Simulation summary

compound & space group & case & method & remark & distance from the Ag atom to its nearest neighbour, S (charge +2) [Å] & displacement of the Ag atom from the lattice site (charge +2) [Å] \\
\hline
wurtzite CdS & P63mc & Ag on Cd's site & DD-RSH-CAM & this charge state isn't settled & 2.38 & 0.81 \\